Compound; Case; Functional; Remark; Result
hydroxylated monoclinic HfO2(-111), 2.3 terminal and 2.3 bridging OH groups per square nanometre; recoil ejection of H from the surface, topmost H, bonded to 1 surface O atom, initial velocity along the outward normal, 1.31 nm² supercell, T = 0 K; HSE06 on r2SCAN geometries; not checked against measurements; rigid dissociation energy for loss of neutral H (no atoms relaxed) 5.08 eV
H2O* → OH* + H* on acac-precovered Ru(0001) (2.5 acac/nm²); 1.59 nm² cell, acac: acetylacetonate; optB88-vdW//rev-vdW-DF2; the same calculation in rev-vdW-DF2 missed its lab check on clean surfaces' barriers; "transition-state energy relative to the adsorbed reactant 1.29 eV; reverse activation barrier from the separately adsorbed products 1.37 eV"
I-adsorbed Rh(100) (θ = 7.0 I/nm², initially adsorbate-free surface); reaction I(g) → I(surface), 1.15 nm² surface cell; r2SCAN+rVV10; "this method missed its lab check; its electronic state is in doubt; r2SCAN+rVV10's magnetism here may be an artefact"; ΔE_r averaged over coverage from 0 to this value -3.44 eV
a-SiO2 surface with OH coverage of 4.1 nm⁻²; "etch step (*O)SiF3 + HCl(g) + NH3(g) → *OH + NH3(g) + SiClF3(g) (HCl breaking the last Si-O back bond, with NH3 as the proton's relay; once the site has reacted with 2 HF), at the silicon atom originally bound to fluorine at 1.56, 1.57 and 1.57 Å and to oxygen at 1.60 Å, with the 1.60 Å bond being cleaved, 1.45 nm² slab model"; HSE06-D3(BJ)//r2SCAN+rVV10 with a ωB97M-V cluster correction; "r2SCAN+rVV10 missed its lab check on barriers; a barrierless path may exist; a higher saddle may lie on the way; one patch of a glass that a learned potential made; one site of one small amorphous model; the product is barely a minimum; the saddle covers only a later part of the step; the saddle covers only part of the step; the surface is metastable, as it has a lower form"; E(TS) − E(adsorbed products) 0.00 eV